α-quartz GeO2 in P3121, Al on Ge's site next to Si on Ge's site, charge -1, C1 symmetry | HSE06 at r2SCAN's lattice | interatomic distance d_Si–O from the defect Si, averaged over 4 adjacent O atoms 1.622 angstrom | interatomic distance d_Al–O from the defect Al, averaged over 4 adjacent O atoms 1.745 angstrom